DFT results

Crystal	Symmetry	System	Functional	Electron work function [eV]
Sc3ZnAl3Ge2	P-62m	(11-20) surface, ending in half a plane of Al over ZnGe2	r²SCAN	4.3
ZrBe5	P6/mmm	(0001) surface, ending in ZrBe2 over 3 Be	r²SCAN	4.4
(310)-oriented skutterudite iridium triarsenide surface	-	As termination above 2 Ir	r²SCAN	4.9
(110)-oriented W3V5 surface	Cmmm	VW termination above VW and VW	r²SCAN	4.0